{"formula": "R8 Ge", "sg": "R-3", "xc": "SCAN", "near-Fermi-level density of states (DOS, window half-width ≈ 0.2 eV) [states/eV per atom]": 0.117}
{"formula": "AlWN2", "sg": "P63/mmc", "xc": "PET-MAD-S 1.6 (machine-learned potential)", "atomic volume [Å³ per atom]": 9.3}
{"formula": "NiPdFe2", "sg": "P4/mmm", "case": "(001) plane strained biaxially by +3%, remaining dimensions unchanged", "xc": "EAM (force field)", "ΔE vs. the undeformed cell [meV/atom]": 20.20, "⟨σ∥⟩ (tension positive) [GPa]": 8.118}
{"formula": "Sr2SnHfO6", "sg": "P4/mmm", "case": "at 8 GPa", "xc": "DFT-r2SCAN", "atomic volume [Å³ per atom]": 13.1}
{"formula": "Ti2ZrBa3O9", "sg": "Amm2", "xc": "MACE-MPA-0+D3(BJ) (machine-learned potential)", "atomic volume [Å³ per atom]": 13.7}
{"formula": "Sn2SbNbO6", "sg": "Amm2", "xc": "DFT-r2SCAN", "computed Eg [eV]": 1.38}
{"formula": "ordered PbS0.5Se0.5", "sg": "C2/m", "xc": "MACE-MPA-0 (machine-learned potential)", "formation enthalpy [eV per atom]": -0.56}
{"formula": "Pd3Mg3As4", "sg": "P-43m", "xc": "DFT-PBE", "remark": "doubtful: it includes the strain energy of another functional's geometry", "formation enthalpy [eV per atom]": -0.20}